Calculated properties

With DFT (r2SCAN), we obtain for Ga3AlS4 (space group C2) a mass per unit volume of 3.587 g cm⁻³, an average nearest-neighbor distance of 2.308 Å, an a-axis lattice constant of 6.452 Å, a unit cell dimension b of 8.681 Å, a length of lattice vector c of 6.454 Å and an interaxial angle β in the conventional cell of 111.0 deg.